{"formula": "WSSe", "sg": "R3m, rhombohedral", "case": "free-standing 2D crystal, number of layers: 1", "xc": "PBE+D3(BJ)", "remark": "doubtful", "conduction band minimum below the vacuum level [eV]": 3.2}
{"formula": "(11-20) CaGa2GeTe surface", "sg": "P6_3mc, hexagonal", "case": "slab thickness = 4.2 Å", "xc": "DFT-PBE", "conduction band minimum below the vacuum level [eV]": 3.6}
{"formula": "zinc-blende AlP", "xc": "TPSS", "computed band-gap energy [eV]": 1.7, "expt.": "band gap 2.42 eV (cubic)"}
{"formula": "PtNiCu2", "sg": "Cm, monoclinic", "xc": "PET-OMat-S (machine-learned potential)", "lowest zone-center optical phonon frequency (negative if imaginary) [cm-1]": 102.9}
{"formula": "As", "case": "Sb_As defect in a sheet, 1 in every 32 substituted", "xc": "HSEsol", "remark": "doubtful: the cells may differ in a second way, such as a distortion that only some of them made, so their differences needn't come from the stated change", "computed largest energy gap near the Fermi level [eV]": 0.541, "computed occupied-unoccupied gap [eV]": 0.541}
{"formula": "TaW7N8", "sg": "Pm", "case": "neutral N vacancy (site 8 of 8), 32-atom cell, from the pure elements", "xc": "DFT-PBEsol", "E_form [eV]": 0.7}
{"formula": "Al2CS", "sg": "R3m, rhombohedral", "case": "Ge_Al defect (3-fold site), 7.14% Ge doping", "xc": "DFT (LDA)", "remark": "doubtful", "net magnetic moment of the simulation cell (spin only) [μB]": 0.000, "maximum site-projected spin moment [μB]": 0.000}
{"formula": "(111) PbF2 surface", "sg": "Fm-3m, cubic", "case": "slab thickness = 13.6 Å", "xc": "optB88-vdW", "γ_surf [J/m²]": 0.4}
{"formula": "(0001) V3S4 surface", "sg": "P6_3/m, hexagonal", "case": "slab thickness = 8.0 Å", "xc": "vdW-DF", "work function φ [eV]": 4.7}
{"formula": "InGa3C6N12", "sg": "R3, rhombohedral", "xc": "DFT-PBEsol", "theoretical density [g/cm3]": 3.530, "mean nearest-neighbour (NN) spacing [Å]": 1.381, "length of lattice vector a [Å]": 5.718, "c [Å]": 28.12, "mean bond length at the Ga site for 6-fold coordination [Å]": 2.073, "mean bond length at the In site for 6-fold coordination [Å]": 2.211}
{"formula": "(11-20) In2GaAs2Sb surface", "sg": "P3m1, trigonal", "case": "slab thickness = 6.5 Å", "xc": "DFT-PBE", "conduction band minimum below the vacuum level [eV]": 4.5}
{"formula": "Pb2TiNbO6", "sg": "P4/mmm, tetragonal", "case": "N_O defect (next to 1 Nb and 1 Ti), 1 in every 18 substituted", "xc": "DFT-PBE", "remark": "doubtful: the average over energy may be far from the value at the Fermi level itself, and can even change the other way", "N(E) within ~0.4 eV of EF [states/eV per atom]": 0.192}
{"formula": "(110) half-Heusler LuNiSb surface", "sg": "F-43m, cubic", "case": "slab thickness = 8.7 Å", "xc": "DFT-PBEsol", "work function φ [eV]": 3.7}
{"formula": "(110) CsCl-type LiPb surface", "case": "slab thickness = 22.7 Å", "xc": "DFT-PBE", "work function φ [eV]": 3.6}
{"formula": "Na3NO3", "sg": "I4cm, tetragonal", "case": "F_O defect (2-fold site), 8.33% F doping", "xc": "PBE0@PBE", "computed largest energy gap near the Fermi level [eV]": 2.803, "computed occupied-unoccupied gap [eV]": 2.803, "net magnetic moment of the simulation cell (spin only) [μB]": 1, "maximum site-projected spin moment [μB]": 0.265}
{"formula": "(11-20) In2CO surface", "sg": "P-6m2, hexagonal", "case": "slab thickness = 7.7 Å", "xc": "DFT (LDA)", "work function φ [eV]": 5.0}